Calculated properties

## Fe2CuAuO4 (space group P-6m2, no. 187), biaxially strained by -1.2% in the (0001) plane
PET-OMat-S (machine-learned potential) results
cell volume per atom: 12.1 A^3/atom

## Zr4O2SbS (space group P-6m2, no. 187), strained +1.5% in shear between [0001] and [1-100]
HSE06 results
calculated bandgap: 0.00 eV